First-principles data

optB86b-vdW on r²SCAN geometries gives Bi dissolved in trigonal Al3Ni2 [P-3m1] (Δμ_i ≤ 0 and vacancy E_f ≥ 0 as the only bounds on the rich limits, no limits from other compounds) (remark: the same calculation in r2SCAN missed its lab check; this route is in doubt) an equilibrium activation energy of diffusion by Ni vacancies, from its most stable site (Ni-rich) of 6.64 eV, an equilibrium activation energy of diffusion by Al vacancies, from its most stable site (Ni-rich) of 2.40 eV, an equilibrium activation energy of diffusion by Ni vacancies, from its most stable site (Al-rich) of 2.52 eV and an equilibrium activation energy of diffusion by Al vacancies, from its most stable site (Al-rich) of 3.42 eV.
optB86b-vdW on r²SCAN geometries gives dissolved Au in Ni3Si [Pm-3m] (rich limits set by the pure elements or spontaneous vacancies, ignoring other compounds) (remark: the same calculation in r2SCAN missed its lab check; this route is in doubt) an equilibrium activation energy of diffusion by Ni vacancies, from its most stable site (Ni-rich) of 2.61 eV and an equilibrium activation energy of diffusion by Ni vacancies, from its most stable site (Si-rich) of 1.79 eV.